GGA-PBE gives Cr2HF in P-4m2 (at 6 GPa) (remark: not the ground state) an electronic density of states near the Fermi level (within about 0.2 eV) of 1.075 states/eV per atom, a spin polarisation near the Fermi level of 60.36 % and a largest single-site spin moment (m_max) of 1.781 μ_B.
GGA-PBEsol predicts that Co5AgNi4 in P3m1 has an electronic density of states near the Fermi level (within about 0.2 eV) of 1.037 states/eV per atom, a spin polarisation near the Fermi level of -69.28 % and a largest single-site spin moment (m_max) of 1.702 μ_B.
DFT-LDA gives Ti2Ga in P6_3/mmc an electronic density of states near the Fermi level (within about 0.2 eV) of 1.117 states/eV per atom.
GGA-PBE gives Ca2AuAlO4 in P4/mmm an electronic density of states near the Fermi level (within about 0.2 eV) of 0.197 states/eV per atom.
GGA-PBEsol predicts that Sr2MnFeO6 in P4/mmm has an electronic density of states near the Fermi level (within about 0.2 eV) of 0.275 states/eV per atom, a spin polarisation near the Fermi level of 32.24 %, a G_Hill of 106.8 GPa, a Hill-averaged Young's modulus of 264.4 GPa, an elastic stiffness coefficient c11 of 301.1 GPa and an elastic stiffness coefficient c12 of 100.7 GPa.
PW91 gives TiMoIr3Co3 in P-4m2 (biaxial ε∥ = -1%, (001) plane) an electronic density of states near the Fermi level (within about 0.2 eV) of 0.642 states/eV per atom.
GGA-PBE predicts that Ga4As3Bi in Pmm2 (remark: doubtful) has an electronic density of states near the Fermi level (within about 0.2 eV) of 0.018 states/eV per atom.
GGA-PBEsol gives Ca2Pd3Ge in R-3m an electronic density of states near the Fermi level (within about 0.2 eV) of 0.299 states/eV per atom.